Task: estimate the PET-MAD-S 1.6 (machine-learned potential) result for Mo1 Nb2 W8 in C2/m, No. 12.
Answer: softest optical mode frequency at q = 0 (negative if unstable) 99.46 cm⁻¹

Q: What does DFT-PBEsol give for Cu2 In1 Pd8 in C2/m, No. 12?
A: The softest optical mode frequency at q = 0 (negative if unstable) is 89.87 cm⁻¹.